With LAK, we obtain for Mg<sub>2</sub>Cd<sub>6</sub>Se<sub>4</sub>TeS<sub>3</sub> (space group No. 8) (remark: doubtful: it includes the strain energy of another functional's geometry) a ΔH<sub>mix</sub> relative to MgCd<sub>3</sub>Se<sub>2</sub>Te<sub>2</sub> (Pm) and MgCd<sub>3</sub>Se<sub>2</sub>S<sub>2</sub> (Pm) of 4.742 meV atom⁻¹.